First-principles data

formula  symmetry  case  functional  remark  result
γ-ZrH  P42/mmc  r2SCAN structure  DFT-PBEsol  -  G/A (ballistic) across (001) 0.736 ×10¹⁵ S/m²; G/A (ballistic) across (100) 0.454 ×10¹⁵ S/m²; G/A (ballistic) across (110) 0.456 ×10¹⁵ S/m²; G/A (ballistic) across (101) 0.589 ×10¹⁵ S/m²; G/A (ballistic) across (111) 0.549 ×10¹⁵ S/m²
tetragonal MoSi2  I4/mmm, No. 139  free-standing (001) slab, 1.17 nm thick,, 9 atomic planes, both surfaces ending in Si 1.29 Å above the adjacent Mo plane as cut, ordered Cl overlayer adsorbed on the upper surface at a coverage of 9.7 atoms nm⁻²  DFT-r2SCAN  -  relaxed interlayer distance between layers 1 and 2 from the top 1.306 Å; relaxed interlayer distance between layers 2 and 3 from the top 1.264 Å; relaxed interlayer distance between layers 3 and 4 from the top 1.316 Å
ReO3Me adsorbed on hydroxylated α-Al2O3(0001), with 15.3 bridging OH per nm²  -  undissociated, 0.73 molecules/nm²  r2SCAN+rVV10  not checked against measurements  binding energy to the surface (negative if bound) -0.98 eV
hexagonal InN  P63mc, No. 186  As_N at the (10-10) IDB* inversion domain boundary, defect charge of 0  HSE06 on r2SCAN geometries  not checked against measurements  segregation energy at the site closest to the fault plane (negative = bound) 0.144 eV; segregation energy at the lowest-energy site near the fault (negative = bound) -0.014 eV
O-deficient t-HfO2 (P42/nmc) with 3.12% of O sites vacant and uncompensated  -  coherent with the polar phase's (001) plane at 0% biaxial strain, in its own energetically preferred orientation, Hf32O62 simulation cell  DFT-r2SCAN  not checked against measurements; the tetragonal cell has distorted in this method  calculated band gap Eg (counting any defect levels) 1.4 eV
gaseous RhI4  -  name: rhodium tetraiodide  ωB97M-V//ωB97X-D3(BJ)  not checked against measurements; a ground state's spin is unsure  EA_adiab 4.29 eV
bixbyite In2O3  Ia-3  N on O's site next to a vacancy of In, charge +2, C1 symmetry, further mode above the host's phonon bands: the 4th highest of 4, largest on an O with 4 In as neighbours  DFT-r2SCAN  the defect has a further local mode, which wasn't calculated  harmonic frequency ω 643 cm^-1
gas-phase fragmentation of the RuF6⁻ anion to RuF5⁻ and atomic fluorine  -  -  ωB97M-V//ωB97X-D3(BJ)  not checked against measurements; far from the other functionals; a ground state's spin is unsure  ΔE_diss(0 K) 3.72 eV